[TASK on r2SCAN geometries] MgZnO2 (Pmc21) with Mo on 12.5% of the Zn sites (2.6×10²¹ cm⁻³), ordered alloy, periodic array of neutral dopants, at the undoped r2SCAN lattice, site symmetry m, no spin-orbit coupling (remark: not checked against measurements; the host is distorted throughout the cell; another form is close in energy, and other methods may prefer it; the valence band edge is ill-defined): computed mean energy of the second-lowest majority-spin in-gap impurity band relative to the VBM = 2.19 eV, computed onset of the second-lowest majority-spin impurity band in the band gap above the VBM = 2.14 eV, computed top of the second-lowest majority-spin impurity band in the band gap, measured from the valence-band maximum = 2.25 eV, band filling of the second-lowest majority-channel impurity band inside the gap = 100 %, Mo character of the second-lowest majority-spin impurity band in the band gap = 69 %, fraction of the second-lowest majority-spin in-gap impurity band localized on the neighbors of Mo = 15 %
[HSE06 on r2SCAN geometries] 4H-SiC (P63mc) with Mn on 1.56% of the Si sites (7.6×10²⁰ cm⁻³), periodic array of neutral dopants, site beside 4 C (quasi-cubic), at the undoped r2SCAN lattice, site symmetry 3m, no spin-orbit coupling (remark: not checked against measurements; another form is close in energy, and other methods may prefer it): computed mean energy of the second-lowest majority-spin in-gap impurity band relative to the VBM = 2.05 eV, computed onset of the second-lowest majority-spin impurity band in the band gap above the VBM = 2.02 eV, computed top of the second-lowest majority-spin impurity band in the band gap, measured from the valence-band maximum = 2.16 eV, band filling of the second-lowest majority-channel impurity band inside the gap = 0.0 %, Mn character of the second-lowest majority-spin impurity band in the band gap = 48 %, fraction of the second-lowest majority-spin in-gap impurity band localized on the neighbors of Mn = 25 %